Simulation summary

* InAgSO [P2/m]: DFT (PBEsol) (remark: doubtful: the cell and its end members may not have kept one structure) excess enthalpy over a mechanical mixture of R-3m AgInO2 and R-3m AgInS2 103.5 meV per atom